Computed values

Li2 O6 Pd1 Te1 (No. 34); r2SCAN; nearest-neighbour bond length d(Li–O): 1.91 Å; nearest-neighbour bond length d(Te–O): 1.93 Å; nearest-neighbour bond length d(Pd–O): 1.98 Å
CsK4CuAs2 (P63/mmc); r²SCAN+rVV10; ratio of bulk modulus to shear modulus: 2.42; longitudinal elastic wave velocity (vl): 3.06 km s⁻¹; transverse elastic wave velocity vt: 1.58 km s⁻¹; Debye-averaged speed of sound: 1.77 km s⁻¹; Debye temperature θD: 163 K; lower limit of lattice thermal conductivity: 0.33 W m⁻¹ K⁻¹
LaPdAuSn2 (P21/m); r2SCAN; La-site Vzz: 3.40 ×10²¹ V/m²; La-site field-gradient asymmetry parameter: 0.09; La quadrupolar coupling constant CQ (absolute value): 16.9 MHz; maximum lanthanum nuclear quadrupole resonance (NQR) frequency: 3.63 MHz; Pd-site Vzz: -1.06 ×10²¹ V/m²; Pd-site field-gradient asymmetry parameter: 0.61
Cs3 Er2 Se6 Sm1 (No. 12); r²SCAN+rVV10 shifted to the HSE06 gap; long-wavelength limit of the optical refractive index n∞: 2.29; electronic contribution to the dielectric constant: 5.22; RI at 589 nm: 2.43; long-wavelength Δn: 0.071; birefringence at 589 nm: 0.100; Abbe number (νd): 11
HfPd5Al4 (P4/mmm); r2SCAN; atomic volume: 15 Å³ per atom
C₇H₈N₂O (No. 4); r²SCAN+rVV10; average partial charge on carbon by Bader partitioning: 0.32 e; average partial charge on hydrogen by Bader partitioning: 0.21 e; average partial charge on oxygen by Bader partitioning: -1.30 e; average partial charge on nitrogen by Bader partitioning: -1.33 e
Al5 Y6 Zn1 (No. 65); r2SCAN; average partial charge on yttrium by Bader partitioning: 1.37 e; average partial charge on zinc by Bader partitioning: -1.16 e; average partial charge on aluminum by Bader partitioning: -1.41 e
Sc4In3Al (P4/mmm); r2SCAN; magnetic moment per atom: 0.0 μ_B/atom